When a surface O atom (bonded to 2 Si, and to Al of the adsorbate; 0.6 Å below the adsorbate-free surface's top heavy atom) beside intact adsorbed AlMe2Cl on dehydrated amorphous SiO₂ surface exposing strained silicon atoms and bearing 1.4 free OH groups per square nanometer (adsorbed at a surface density of 0.69 × 10¹⁴ per cm²) is calculated with r2SCAN+rVV10 (remark: one small patch, and a learned potential made the glass; the surface is metastable, as it has a lower form; at best metastable, as a reacted form is lower), the shortest O-Si bond distance is 1.64 angstrom, the largest bond length d(O–Si) is 2.05 angstrom and the length of the O-Al bond to the adsorbed species is 1.82 angstrom.
When an O atom (bonded to 2 Si of the surface) of reacted O3 (split into 2 × O (on Si) and O (on Co and Si)) on (111)-oriented CoSi₂ with a bare surface ending in the atomic planes Si, Co, Si (adsorbed at a surface density of 0.91 × 10¹⁴ per cm²) is calculated with r2SCAN+rVV10 (remark: other products may be lower), the smallest r(O–Si) to a substrate atom is 1.66 angstrom, the d_max(O–Si) to the surface is 1.69 angstrom and the height above the topmost non-hydrogen atom of the adsorbate-free surface is 1.0 angstrom.
We ran r2SCAN+rVV10 on an O atom (bonded to 2 Si and Ti of the surface) of reacted O2 (split into 2 × O (on Si and Ti)) on bare C54-TiSi2(001) (coverage 0.64 per nm²) (remark: the thin slab distorts; the surface is metastable, as it has a lower form; other products may be lower) and found that its smallest r(O–Si) to a substrate atom is 1.74 angstrom, its d_max(O–Si) to the surface is 1.77 angstrom, its bond length between adsorbate O and surface Ti is 2.08 angstrom and its height above the topmost non-hydrogen atom of the adsorbate-free surface is 0.8 angstrom.
When an O atom (bonded to 2 Si of the surface) of reacted RuO4 (split into O2Ru (on Si) and 2 × O (on Si)) on Si(100)(2×1) with 0.5 ML OH and 0.5 ML H paired on each dimer, with OH confined to one side of the row (adsorbed at a surface density of 0.85 × 10¹⁴ per cm²) is calculated with r2SCAN+rVV10 (remark: other products may be lower), the smallest r(O–Si) to a substrate atom is 1.66 angstrom, the d_max(O–Si) to the surface is 1.67 angstrom and the height above the topmost non-hydrogen atom of the adsorbate-free surface is -1.5 angstrom.
When an O atom (bonded to 2 Si of the surface) of reacted N2O (split into N2 (with no bond to the surface) and O (on Si)) on H-terminated Si₀.₅Ge₀.₅(100)-(2×1) (one H per dimer atom) (adsorbed at a surface density of 0.82 × 10¹⁴ per cm²) is calculated with r2SCAN+rVV10 (remark: one random arrangement of the alloy; other products may be lower), the smallest r(O–Si) to a substrate atom is 1.64 angstrom, the d_max(O–Si) to the surface is 1.65 angstrom and the height above the topmost non-hydrogen atom of the adsorbate-free surface is -0.1 angstrom.
We ran r2SCAN+rVV10 on a surface O atom (bonded to 2 Si of the adsorbate; 1.8 Å above the adsorbate-free surface's top heavy atom) beside reacted Si2Cl6 (split into Cl2Si (on Ir and O), Cl3OSi (with O from the slab, on Ir) and Cl (on Ir)) on Ir(111), with a quarter layer of O in fcc hollows (2×2) (coverage 0.98 per nm²) (remark: other products may be lower) and found that its shortest O–Si bond length to the adsorbate is 1.60 angstrom and its d_max(O–Si) to the adsorbate is 1.65 angstrom.